DFT results

LaCsSiS<sub>4</sub> (P2<sub>1</sub>/m) / r2SCAN+rVV10 shifted to the HSE06 gap / refractive index at 589 nm at 32° to the c axis: 2.20 / refractive index at 589 nm for light polarized along b: 2.23 / n(589 nm) at 12° from the a axis: 2.27
Rb2BiMg3F12 (R-3m) / r2SCAN shifted to the HSE06 gap / refractive index at 589 nm (E ⊥ c): 1.53 / refractive index n in the crystallographic c direction at λ = 589 nm: 1.52
Cs2NaBrF6 (I4/mmm) / r2SCAN shifted to the HSE06 gap / refractive index at 589 nm (E ⊥ c): 1.66 / refractive index n in the crystallographic c direction at λ = 589 nm: 1.45
CsBiBe2Cl8 (R-3) / r2SCAN shifted to the HSE06 gap + spin-orbit coupling / refractive index at 589 nm (E ⊥ c): 1.96 / refractive index n in the crystallographic c direction at λ = 589 nm: 1.99
Cs₂K₂ZnSb₂ (R3̄m) / r2SCAN+rVV10 shifted to the HSE06 gap / refractive index at 589 nm (E ⊥ c): 2.57 / refractive index n in the crystallographic c direction at λ = 589 nm: 3.77
AgFrF<sub>6</sub> (R-3m) / r2SCAN shifted to the HSE06 gap / refractive index at 589 nm (E ⊥ c): 1.90 / refractive index n in the crystallographic c direction at λ = 589 nm: 1.84
InNaSiF<sub>6</sub> (P312) / r2SCAN shifted to the HSE06 gap / refractive index at 589 nm (E ⊥ c): 1.54 / refractive index n in the crystallographic c direction at λ = 589 nm: 1.52
BiLa<sub>3</sub>O<sub>7</sub> (Cmcm) / r2SCAN shifted to the HSE06 gap / refractive index for 589 nm light polarised parallel to the a-axis: 2.16 / refractive index at 589 nm for light polarized along b: 2.13 / refractive index n in the crystallographic c direction at λ = 589 nm: 2.16
cobalt(II) carbonate (R-3c) / r2SCAN+U shifted to the HSE06 gap / refractive index at 589 nm (E ⊥ c): 1.90 / refractive index n in the crystallographic c direction at λ = 589 nm: 1.67 [expt.: refractive index 1.855 (calcite type, at 589 nm, in the basal plane), refractive index 1.6 (at 589 nm, along c, 298 K)]
Co<sub>5</sub>KS<sub>8</sub> (C2/m) / r2SCAN shifted to the HSE06 gap / refractive index at 589 nm for light polarized along b: 3.93 / refractive index n in the crystallographic c direction at λ = 589 nm: 4.67 / refractive index n at 589 nm for polarisation normal to (100): 4.96
Tm<sub>3</sub>SmLi<sub>4</sub>Te<sub>8</sub> (R-3m) / r2SCAN+rVV10 shifted to the HSE06 gap / refractive index at 589 nm (E ⊥ c): 3.24 / refractive index n in the crystallographic c direction at λ = 589 nm: 2.96
Rb<sub>3</sub>HoB<sub>2</sub>O<sub>6</sub> (P-3m1) / r2SCAN shifted to the HSE06 gap / refractive index at 589 nm (E ⊥ c): 1.68 / refractive index n in the crystallographic c direction at λ = 589 nm: 1.63
Ca2NF (R-3m) / r2SCAN shifted to the HSE06 gap / refractive index at 589 nm (E ⊥ c): 2.11 / refractive index n in the crystallographic c direction at λ = 589 nm: 2.10
CrTi3(PO4)6 (R3) / r2SCAN shifted to the HSE06 gap / refractive index at 589 nm (E ⊥ c): 2.49 / refractive index n in the crystallographic c direction at λ = 589 nm: 2.59
HfCs<sub>2</sub>Te<sub>3</sub>O<sub>12</sub> (R-3m) / r2SCAN shifted to the HSE06 gap / refractive index at 589 nm (E ⊥ c): 1.88 / refractive index n in the crystallographic c direction at λ = 589 nm: 1.93
C<sub>12</sub>H<sub>26</sub>Cl<sub>4</sub>N<sub>2</sub>O<sub>2</sub>Pt (P-1) / r2SCAN+rVV10 shifted to the HSE06 gap / refractive index at 589 nm at 31° to the c axis: 1.69 / n(589 nm) at 36° from the a axis: 1.73 / 589 nm refractive index along an indicatrix axis inclined at 40° to b: 1.77
CuFeBr2Cl2 (P1) / r2SCAN+U+rVV10 shifted to the HSE06 gap / 589 nm refractive index along an indicatrix axis inclined at 21° to b: 2.88 / n(589 nm) at 18° from the a axis: 2.90 / refractive index at 589 nm at 46° to the c axis: 3.61
C<sub>8</sub>H<sub>10</sub>Br<sub>2</sub> (C2/c) / r2SCAN+rVV10 shifted to the HSE06 gap / refractive index at 589 nm for light polarized along b: 1.73 / refractive index n in the crystallographic c direction at λ = 589 nm: 1.76 / refractive index n at 589 nm for polarisation normal to (100): 1.95
C<sub>6</sub>H<sub>7</sub>ClO<sub>4</sub>S (P2<sub>1</sub>2<sub>1</sub>2<sub>1</sub>) / r2SCAN+rVV10 shifted to the HSE06 gap / refractive index for 589 nm light polarised parallel to the a-axis: 1.62 / refractive index at 589 nm for light polarized along b: 1.67 / refractive index n in the crystallographic c direction at λ = 589 nm: 1.75
TlLaW2O8 (C2/m) / r2SCAN shifted to the HSE06 gap / refractive index at 589 nm for light polarized along b: 2.21 / refractive index at 589 nm at 22° to the c axis: 2.22 / n(589 nm) at 14° from the a axis: 2.30
AuSeO<sub>3</sub> (P-1) / r2SCAN+rVV10 shifted to the HSE06 gap / refractive index at 589 nm at 30° to the c axis: 2.22 / 589 nm refractive index along an indicatrix axis inclined at 52° to b: 2.52 / n(589 nm) at 32° from the a axis: 2.69
K2ScCrO4 (P2/m) / r2SCAN+U shifted to the HSE06 gap / refractive index at 589 nm normal to the ab plane: 1.86 / refractive index for 589 nm light polarised parallel to the a-axis: 1.96 / refractive index at 589 nm for light polarized along b: 1.97
K<sub>2</sub>FeAlB<sub>2</sub>P<sub>4</sub>O<sub>18</sub>H<sub>2</sub> (P1) / r2SCAN+U shifted to the HSE06 gap / refractive index at 589 nm at 37° to the c axis: 1.62 / 589 nm refractive index along an indicatrix axis inclined at 40° to b: 1.63 / n(589 nm) at 3° from the a axis: 1.65
RbUB<sub>2</sub>O<sub>6</sub> (R-3) / r2SCAN+U shifted to the HSE06 gap / refractive index at 589 nm (E ⊥ c): 1.83 / refractive index n in the crystallographic c direction at λ = 589 nm: 1.69